Calculated properties

crystal, symmetry, case, functional, remark, result
single oxygen vacancy near the interface between (100)-oriented orthorhombic HfO₂ and the amorphous SiO₂ beneath it, -, "0.7 Å into the orthorhombic HfO2 from interface 1, total charge 0, reaction: among the atoms of the O vacancy + H2, a step that breaks O-Si and forms Hf-O and Hf-H", RPBE, "one path at one site in one model; a more direct path may be much lower; the start was held apart, and is no minimum; a doubtful saddle; no saddle lies above both ends; not checked against measurements", activation barrier in the forward direction 0.00 eV
non-crystalline In–Ga–Zn oxide with [In]:[Ga]:[Zn] = 4:2:3, -, "O atom (bonded to 2 In and 2 Zn at 1.94 to 2.21 Å), quenched, defect-free, sample ID 5", r²SCAN with semicore states, such values missed their lab check; a learned potential made the glass, oxygen-17 quadrupolar coupling C_Q -2.58 MHz
gas-phase reaction Al(CH3CH(CH2)CH3)2(MeCp) → Al(CH3CH(CH2)CH3)2 + MeCp, -, -, a collision-limit estimate on r²SCAN-D4//PBE0-D3(BJ) with Lindemann falloff, not checked against measurements, "log10 of an upper bound on the rate constant in s⁻¹ at 300 °C, in 100 Pa of N₂ -8.1"
adsorbed BN on the Si-terminated (011) facet of IrSi (axes chosen so that b < a < c), -, -, rev-vdW-DF2, -, "q_ads (Bader) -0.78 e; ΔWF on adsorption, 1.57 nm² per adsorbate 0.11 eV; highest adsorbate normal-mode frequency (harmonic approximation) 1443 cm⁻¹"
"H-transfer step from adsorbed CH₂C(C)O to the Mo(110) surface, CH₂C(C)O* → CHC(C)O* + H*", -, -, optB88-vdW//rev-vdW-DF2, the same calculation in rev-vdW-DF2 missed its lab check, E_a from the adsorbed reactant 1.10 eV
wet chemical oxidation of the Si-Si bond of SiH(SiH₃)₂-SiH₃ (Si cluster model) with aqueous H₂SO₅, -, "+3 explicit H2O, [preassociated etchant] = 1 M, one-step oxidation", ωB97M-V/SMD//B3LYP-D4, this method missed its lab check, ΔG of the reactant complex vs. separated reactants (25 °C) 34.3 kJ/mol; Gibbs energy ΔG of the post-reactive complex relative to the reactants at infinite separation (25 °C) -458.6 kJ/mol
electron-induced heterolytic cleavage ReCl₃ → ReCl₂⁺ + Cl⁻ in the gas phase, -, -, PBE0-D3(BJ)//ωB97X-D3(BJ), not checked against measurements, thermodynamic energy threshold E_thr at 0 K 8.63 eV
TaC, Fm-3m, "randomly placed B atoms on C sites, 12.0 per 100 lattice sites, or 24% of the C sites", DFT (PBEsol), -, typical nearest-neighbour B–B separation 3.16 Å; typical nearest-neighbor distance from B to C 3.15 Å; typical nearest-neighbor distance from B to Ta 2.24 Å; typical nearest-neighbour C–C separation 3.14 Å; typical nearest-neighbor distance from C to Ta 2.22 Å; typical nearest-neighbour Ta–Ta separation 3.13 Å
clean ruthenium (0001) surface, -, "reaction HfCpCl3 → C5H4Cl3Hf* + H* (by C-H scission; HfCpCl3 = trichloro(cyclopentadienyl)hafnium), lateral cell area: 1.01 nm²", optB88-vdW//r²SCAN+rVV10, not checked against measurements, "energy change from isolated reactants to adsorbed products, surface annealed -2.27 eV"
amorphous Si3N4 with 4.3 NH2 and 4.3 NH per nm², -, "HfCl4 adsorbed on a full inhibitor layer of pivalic acid (bound by tBuCOOH + NH2* → C5H9O2* + NH3; 3.4 per nm²), less one molecule per cell,, 1.16 nm² cell", rev-vdW-DF2//r²SCAN+rVV10, not checked against measurements; one patch of a glass that a learned potential made; the slab has a lower form, E_ads of the molecule (negative = bound) -1.03 eV
bare RuAl(110) surface, -, "Cl atom (bonded to Mo, and to Al and 2 Ru of the surface) of intact adsorbed MoO2Cl2, adsorbate coverage of 1.00 per nm²", RPBE ΔSCF on r²SCAN+rVV10 geometries, "its lab check passed, but had no case like this; partly dissociated, with a bond stretched by over 18%; at best metastable, as a reacted form is lower", Cl 2p3/2 core-level binding energy relative to E_F (calibrated against one experimental peak) 199.21 eV
the gas-phase dissociative electron attachment e⁻ + SiF3(NH3) → SiF2(NH3) + F⁻, -, -, B2GP-PLYP-D3(BJ)//ωB97X-D3(BJ), not checked against measurements, thermodynamic energy threshold E_thr at 0 K 0.93 eV
α-quartz SiO₂(0001) surface with 9.7 geminal OH groups per nm², -, "etch step (*O)2SiF2 + CHF3(g) → (*O)SiF3 + *OCHF2 (CHF3 breaking the Si-O back bond), periodic slab with a lateral area of 1.44 nm²", rev-vdW-DF2//r²SCAN+rVV10, not checked against measurements, "reactant adsorption energy (negative if bound) -0.30 eV; relative energy of the product (separated reactants = 0) 1.62 eV; reaction energy E_rxn of product formation at the best site located, referenced to infinitely separated reactants 0.96 eV"
elementary step AlH₂Cl* → AlH₂* + Cl* at the Al/Sc-terminated (111) surface of Al₃Sc, -, -, r²SCAN+rVV10//rev-vdW-DF2, this method puts whole depositions too far uphill, ΔE of reaction with adsorbates at infinite separation -0.28 eV
a-InGaZnO₄, -, "O atom (bonded to 1 In and 3 Zn; 3.14 Å from the defect) at interstitial H (charge -1; as H on metal; nearest metals Zn at 1.6 Å, Zn at 1.8 Å, In at 2.7 Å, In at 2.7 Å and Zn at 3.2 Å)", LAK on r²SCAN geometries, such values missed their lab check; a learned potential made the glass; usually not the lowest form at this charge; includes a lasting rearrangement of the glass, oxygen-17 quadrupolar coupling C_Q 3.87 MHz
hydroxylated monoclinic ZrO₂(1̄11) surface (4.5 bridging OH/nm²), -, "surface Zr atom (bonded to 6 O, and to N of the adsorbate; 1.8 Å below the adsorbate-free surface's top heavy atom) beside intact adsorbed aniline, adsorbate coverage of 0.75 per nm²", r²SCAN ΔSCF on r²SCAN+rVV10 geometries, "its lab check passed, but had no case like this; a bond of the surface opens; less sure for a transition metal in a compound", Zr 3d5/2 binding energy shift relative to the substrate peak -0.04 eV; initial-state contribution to the Zr 3d5/2 core-level shift relative to the substrate peak -0.04 eV; final-state relaxation term in BE(Zr 3d5/2) − BE(substrate Zr 3d5/2) 0.00 eV
adsorbate-free TiN(100) versus a-Si₃N₄ with coverages of 4.3 NH₂ nm⁻² and 4.3 NH nm⁻², -, "initial uptake of bis(ethylcyclopentadienyl)ruthenium after the inhibitor benzotriazole (100 Pa; a full layer wherever it stays), precursor pressure at the surface 10 Pa", transition-state theory on optB88-vdW//r²SCAN+rVV10 (no better than guessing on published processes), "r2SCAN+rVV10 missed its lab check on sticking probabilities; first steps on ideal surfaces, not a film's selectivity; one patch of a glass that a learned potential made; the slab has a lower form; this approach missed its lab check on selectivity; uptake on Si3N4 may be too low; uptake on TiN(100) may be too low", log10(rate on TiN(100) / rate on Si₃N₄) at 150 °C 13.7; log10(rate on TiN(100) / rate on Si₃N₄) at 250 °C 11.2; log10(rate on TiN(100) / rate on Si₃N₄) at 350 °C 9.5
elemental magnesium (Mg), P6₃/mmc, glide on (101̄1) with slip vector 1/3[1̄21̄0], RPBE on r²SCAN geometries, not checked against measurements, "γ_usf, relaxed parallel as well as perpendicular to the slip plane 277 mJ/m²"
the gas-phase ligand exchange ReCl5 + Si2H6 → ReHCl4 + SiH3SiH2Cl, -, -, transition-state theory with Eckart tunneling on PW6B95-D3(BJ)//ωB97X-D3(BJ), not checked against measurements; strong spin-orbit coupling is left out, common logarithm of the high-pressure limiting rate coefficient in cm³ molecule⁻¹ s⁻¹ at 100 °C -20.0; common logarithm of the high-pressure limiting rate coefficient in cm³ molecule⁻¹ s⁻¹ at 200 °C -18.8; common logarithm of the high-pressure limiting rate coefficient in cm³ molecule⁻¹ s⁻¹ at 300 °C -18.0; common logarithm of the high-pressure limiting rate coefficient in cm³ molecule⁻¹ s⁻¹ at 400 °C -17.4
"Hf₀.₅Zr₀.₅O₂ in the tetragonal P42/nmc structure with Ga replacing 6.25% of the cations, charge-balanced by vacancies on 1.56% of the O sites", -, "coherent with the (111) plane of the polar phase at +2% biaxial strain, in its own most stable orientation, one SQS supercell (Hf₁₅Zr₁₅Ga₂O₆₃)", r²SCAN+rVV10, "not checked against measurements; the tetragonal cell is distorted, and is tetragonal only on average", short lattice constant of the pseudocubic cell 5.079 Å; intermediate pseudocubic lattice parameter 5.084 Å; longest cell edge in the pseudocubic setting 5.230 Å
diamond cubic elemental silicon, -, "B at an interstitial site, each chemical potential set to the energy per atom of the pure element", HSE06 hybrid DFT, a lower state may be missing; not checked against measurements, formation energy at the VBM for charge state -1 4.88 eV
GaAs, F-43m, in hydrostatic tension, r2SCAN meta-GGA, -, E_strain at 0.8% mean linear strain 2.8 meV atom⁻¹; E_strain at 2% mean linear strain 17.2 meV atom⁻¹; E_strain at 4% mean linear strain 64.0 meV atom⁻¹; E_strain at 6% mean linear strain 134.3 meV atom⁻¹; E_strain at 8% mean linear strain 223.0 meV atom⁻¹; E_strain at 10% mean linear strain 325.7 meV atom⁻¹
wurtzite GaN, P63mc, "B on Ga's site next to a vacancy of N, in its lowest form at each charge", r2SCAN meta-GGA, not checked against measurements, "V_rel (q = +3, E_F = VBM) 1.2 Å³; relaxation volume of the defect with charge +3, electron chemical potential at the CBM 18.3 Å³; slope of defect formation energy vs. (001) biaxial tensile strain, charge state +3, Fermi level at VBM -158 meV/%; strain derivative of the defect formation energy for uniaxial stress along [100] (tensile strain positive), charge state +3, E_F at the VBM, minimum over defect orientations -83 meV/%; maximum strain derivative of the defect formation energy over orientations, uniaxial tension along [100], charge state +3, Fermi level at the VBM 5 meV/%"
C in place of one Rh atom 4.0 Å below the Rh(110) surface, -, C relaxes off the site, rev-vdW-DF2, this method missed its lab check on pure metals, substitution energy E_subst with CH₄ gas minus 2 H₂ as the C source and solid Rh as the Rh sink 3.41 eV; energy of segregation from the corresponding site 5.2 Å deep to this site (negative if favorable) 0.04 eV